First-principles data

gaseous AgO⁻, triplet, anion of: silver monoxide; B2GP-PLYP-D3(BJ)//ωB97X-D3(BJ) (remark: the singlet is spin-contaminated, so the true gap is probably about twice this); electronic energy of the singlet relative to the triplet: 0.10 eV
SrTiO3 (strontium titanium trioxide) in Pm-3m, #221, cubic perovskite structure, in tension along [100], other stresses relaxed; r2SCAN (remark: in r2SCAN the structure is unstable, or nearly so, even before it's strained); transverse strain (along [010], at 15% tensile strain): -2.6 %; transverse strain (along [010], at 17.5% tensile strain): -2.9 %; transverse strain (along [010], at 20% tensile strain): -3.2 %; transverse strain (along [010], at 22.5% tensile strain): -3.4 %; transverse strain (along [010], at 25% tensile strain): -3.6 %; transverse strain (along [010], at 27.5% tensile strain): -3.8 %
Ru (elemental ruthenium) in P63/mmc, #194, coherent twin boundary on (10-11); r2SCAN (remark: rough); expansion normal to the fault: 0.06 Å
transition state for the abstraction channel leading to ZrCl3 + SiH3Cl in the gas-phase reaction of ZrCl4 with SiH3, doublet-state reaction; ωB97X-D3(BJ); magnitude of the imaginary frequency: 122 cm-1; Zr-Si distance (additional bond between the two reactants): 2.81 Å; Zr-Si Mayer bond order (additional bond between the two reactants): 0.53; total Hirshfeld charge on the first reactant's atoms: -0.12 e; net spin population on the first reactant's atoms: 0.63
P in place of one Si atom 2.5 Å below the Ni/Si-terminated NiSi(111) surface, axes b < a < c; BEEF-vdW on rescaled rev-vdW-DF2 geometries (remark: the same calculation in rev-vdW-DF2 missed its lab check on pure metals); substitution energy (P taken from gaseous PH3 minus 3/2 H2, Si returned to solid Si): -0.04 eV; segregation energy (from the like site 4.9 Å deep, negative if this site is favored): -0.06 eV
P42/nmc tetragonal HfO2, In on 6.25% of cation sites, compensating O vacancies on 1.56% of O sites, epitaxially strained to the (111) plane of the polar phase at 0% biaxial strain, in its own lowest-energy orientation, single Hf30In2O63 SQS; HSE06 on r2SCAN+rVV10 geometries (remark: not checked against measurements; the tetragonal cell is distorted, and is tetragonal only on average); computed band gap (counting any defect levels): 5.14 eV
H atom adsorbed on the W(110) surface; RPBE//rev-vdW-DF2 (remark: the same calculation in rev-vdW-DF2 missed its lab check); formation energy (against H2(g)): -0.63 eV
near-interfacial V_O defect containing 2 added H atoms, a-SiO2 on a-InGaZnO4, 5.6 Å into the a-SiO2 from interface 1; HSE06 (remark: one site in one model; the passivant doesn't stay bonded at the defect; includes a wider rearrangement of the stack; an unsure charge correction; not checked against measurements); binding energy (positive if bound) relative to 2 separate atoms of interstitial H 4.1 Å into the amorphous SiO2 (Fermi level at the VBM of amorphous InGaZnO4): 1.55 eV; binding energy (positive if bound) relative to 2 separate atoms of interstitial H 4.1 Å into the amorphous SiO2 (Fermi level at the CBM of amorphous InGaZnO4): 1.55 eV
added calcium atom in amorphous SiO2 of normal density made by bond switching, Fermi energy at midgap; r2SCAN+rVV10 on r2SCAN geometries (remark: not checked against measurements; the glass is a bond-switching model); most stable charge state: 2 e
alpha-aluminum(III) oxide in R-3c, #167, Si(i), q = +4, w/o free-carrier scattering, directional avg.; r2SCAN + T-matrix and Boltzmann transport (remark: this method missed its lab check on dopants that give free carriers; the defect's scattering is probably a little low); lattice thermal conductivity at 300 K (1e17 defects/cm³): 39.5 W/(m K); lattice thermal conductivity at 300 K (1e18 defects/cm³): 39.3 W/(m K); lattice thermal conductivity at 300 K (1e19 defects/cm³): 37.5 W/(m K); lattice thermal conductivity at 300 K (1e20 defects/cm³): 28.1 W/(m K); lattice thermal conductivity at 300 K (1e21 defects/cm³): 14.2 W/(m K)
gaseous HiPr-amd, HiPr-amd: N,N'-diisopropylacetamidine; PBE0-D3(BJ); dipole moment: 2.30 D; HOMO energy: -6.11 eV; computed HOMO-LUMO gap: 5.83 eV; zero-point energy: 669.3 kJ/mol; standard entropy at 298 K: 468 J/(mol K)
otherwise uncovered silicon (001) surface with 2×1 periodicity, reaction H* + H* → H2(g) (recombinative desorption) at facing atoms of two dimer rows (Ge-H and Ge-H), A = 2.36 nm² per surface cell; r2SCAN+rVV10 (remark: a bare dimer is flat rather than buckled in some state); H-H distance at the transition state (a bond that the reaction forms): 1.05 Å; Ge-H distance at the transition state (a bond that the reaction breaks, shorter of two): 1.91 Å; Ge-H distance at the transition state (a bond that the reaction breaks, longer of two): 1.92 Å; lower bound on the transition state's imaginary frequency: 1032 cm-1
polar orthorhombic (Pca21) HfO2 with La on 6.25% of the cation sites and Mo on 3.12% of the cation sites, stress-free, one quasi-random Hf29La2MoO64 cell; r2SCAN+rVV10; mean static permittivity (at fixed strain): 23.8; static permittivity along the long axis a (at fixed strain): 20.5; static permittivity along b (at fixed strain): 26.2; static permittivity along the polar axis c (at fixed strain): 24.6
O_P in single-layer phosphorene without substrate; HSE06 (remark: a charge is only barely stable); most stable charge with Fermi level in mid gap: 0.00 e; highest stable charge: 1 e; lowest stable charge: -1 e
Co_5 on graphene, unreacted adsorbed state; rev-vdW-DF2 (remark: the same calculation in r2SCAN+rVV10 missed its lab check); energy of the heaped or upright form less the flat-lying form: -1.18 eV
monoclinic HfO2 in P21/c, N on O's site, on the O site with 3 Hf neighbours at a mean 2.08 Å, net spin 0 μB at charge +5 and 1 μB at charge +4; HISS (remark: it has rearranged away from the named sites; an unsure charge correction; the host itself traps this carrier about as well; this method missed its lab check); transition level above valence band (+5/+4): 0.86 eV; transition level below conduction band (+5/+4): 5.71 eV
gas-phase dissociation SnHMe2 → SnMe2 + H; ωB97M-V//ωB97X-D3(BJ) (remark: not checked against measurements); bond dissociation energy at 0 K: 1.95 eV
Al(Me-amd)Cl adsorbed on Al-terminated θ-CuAl2(001), Me-amd: N,N'-dimethylacetamidinate; rev-vdW-DF2; shortest bond from adsorbate Al to surface Al: 2.58 Å; shortest bond from adsorbate N to surface Al: 1.97 Å; shortest bond from adsorbate C to surface Al: 2.11 Å; Al-N bond length within the adsorbate: 1.97 Å; longest C-N bond length within the adsorbate: 1.54 Å; Al-C bond length within the adsorbate: 2.54 Å
Zr(NEt2)4 adsorbed on bare Cu(111), molecularly adsorbed at 0.67 per nm²; vdW-DF2 (remark: the same calculation in r2SCAN+rVV10 missed its lab check); adsorption energy (negative if bound): -1.05 eV
bare, unpassivated amorphous InGaZnO4, surface O atom (bonded to Ga, and to B of the adsorbate; 0.5 Å above the adsorbate-free surface's top heavy atom) beside reacted BCl3 (split into BCl2 (on O and Zn) and Cl (on Ga)), adsorbate coverage of 0.86 per nm²; r2SCAN ΔSCF on r2SCAN+rVV10 geometries (remark: its lab check passed, but had no case like this; one small patch, and a learned potential made the glass; other products may be lower); core-level O 1s binding energy (from the vacuum level of the adsorbate-free surface, calibrated to one measured line): 537.78 eV; core-level O 1s binding-energy shift (relative to the substrate's own line): 1.74 eV; initial-state part of the O 1s shift (relative to the substrate's own line): 0.58 eV; final-state (screening) part of the O 1s shift (relative to the substrate's own line): 1.16 eV
clean NiO(100) slab, etch step Br2(g) → 2 Br (each on 1 Ni) (Br2 breaking its Br-Br bond), surface area of 1.38 nm² per cell; r2SCAN+rVV10 (remark: a structure isn't fully relaxed; no Hubbard U); zero-point correction to the reaction energy (from the separated reactants to the product): 0.01 eV
wurtzite AlN in P63mc, interstitial Si; r2SCAN (remark: the spin is unsure; a lower state may be missing; the guest may have taken a host atom's site); unpaired electrons (charge +4): 0.0
the gas-phase dissociative electron attachment e⁻ + SiHClBr → SiHCl⁻ + Br; CCSD(T)//ωB97X-D3(BJ) (remark: not checked against measurements); thermochemical threshold energy at 0 K: 1.45 eV
tetragonal polymorph of ZrO2 (P42/nmc), epitaxially strained to the (101) plane of the polar phase at -3% biaxial strain, in its own lowest-energy orientation; r2SCAN (remark: not checked against measurements); computed band gap: 4.65 eV
gas-phase dissociation WO(NMe2)⁻ → W(NMe2) + O⁻; ωB97M-V//ωB97X-D3(BJ) (remark: not checked against measurements; a ground state's spin is unsure); dissociation energy at 0 K: 6.91 eV
the gas-phase reaction SiMe3(acac) → SiMe2(acac) + Me, acac: acetylacetonato; PBE0-D3(BJ); Si-C distance to the leaving ligand in the reactant: 1.864 Å; total Wiberg-Mayer bond order to the leaving ligand: 0.88; relaxed force constant of the bond that breaks: 290 N/m; Bader charge on the leaving ligand in the reactant: -0.70 e; electronic dissociation energy to unrelaxed fragments: 431 kJ/mol
gaseous Cu(acac)(PMe3), acac: acetylacetonato; PBE0-D3(BJ); Cu-O distance (centre to ligand): 1.961 Å; Cu-P distance (centre to ligand): 2.122 Å; intrinsic atomic orbital charge on the central Cu: 0.63 e; Bader charge on the central Cu: 0.54 e
gas-phase ion-pair formation e⁻ + TaCpCl4 → TaCpCl3⁺ + Cl⁻ + e⁻; r2SCAN-D4//ωB97X-D3(BJ) (remark: not checked against measurements); thermochemical threshold energy at 0 K: 6.10 eV
CH2NH adsorbed on Si-terminated Mo3Si(110); RPBE//rev-vdW-DF2 (remark: the same calculation in rev-vdW-DF2 missed its lab check on binding energies); harmonic free energy of adsorption at 10 Pa (200 °C): 0.43 eV; harmonic free energy of adsorption at 10 Pa (300 °C): 0.70 eV; harmonic free energy of adsorption at 10 Pa (400 °C): 0.97 eV
methyl-terminated amorphous SiO2 with residual OH (2.8 Si-CH3 and 1.4 OH per nm²), a model of SiOCH, reaction O-H* + SiH2I2 → O-SiHI2* + H2, lateral cell area 1.45 nm², under 10 Pa of gas; transition-state theory on ωB97M-V//r2SCAN+rVV10 (remark: r2SCAN+rVV10 missed its lab check on sticking probabilities; one patch of a glass that a learned potential made; the slab may have a lower form; with estimated vibrations); log10 of the rate constant of the reaction from the adsorbed state in s⁻¹ (250 °C): -3.9
a-In-Zn-O (cation ratio In:Zn = 2:1), O atom (of those within 4 Å) whose 1s level changes most at an O vacancy holding one H (charge +1); LAK on r2SCAN geometries (remark: such values missed their lab check; a learned potential made the glass; some sites include a lasting rearrangement of the glass); size of the quadrupole coupling C_Q of ¹⁷O (mean over 6 sites): 2.93 MHz; size of the quadrupole coupling C_Q of ¹⁷O (lowest of 6 sites): 1.43 MHz; size of the quadrupole coupling C_Q of ¹⁷O (highest of 6 sites): 4.92 MHz; scatter (1σ) of the size of the quadrupole coupling C_Q of ¹⁷O (over 6 sites): 1.35 MHz
amorphous indium gallium zinc oxide with an atomic ratio of In:Ga:Zn = 2:1:1, O atom (neighbours Zn at 1.89 Å (which has 5 O), Zn at 2.06 Å (5 O), In at 2.14 Å (5 O), In at 2.47 Å (5 O); 2.85 Å from the defect) at interstitial H (charge -1; as H on metal; nearest metals In at 1.8 Å, In at 1.9 Å, Ga at 2.8 Å, In at 3.4 Å and Ga at 3.5 Å); r2SCAN ΔSCF (remark: not checked against measurements; a learned potential made the glass; usually not the lowest form at this charge; without the cell's charged background, about 0.2 eV higher per unit of positive charge); core-level O 1s binding-energy shift (relative to its element's mean in the defect-free film): -0.86 eV